DFT results

| compound | space group | system | method | cleavage energy E$_{cl}$ [J/m²] |
|---|---|---|---|---|
| Sb$_{2}$S$_{2}$Te | R-3m, No. 166 | 2D sheet, 3-layer stack | r2SCAN+D3(BJ) | 0.32 |
| Hf$_{2}$S$_{3}$Se | P2$_{1}$/m, No. 11 | 2D sheet, 3-layer stack | r2SCAN+D3(BJ) | 0.35 |
| NiTeS | P3m1, No. 156 | 2D sheet, 4-layer stack | rVV10 | 0.85 |
| RhPoBr | C2/m, No. 12 | 2D sheet, 3-layer stack | PET-MAD-S 1.6+D3(BJ) (machine-learned potential) | 0.47 |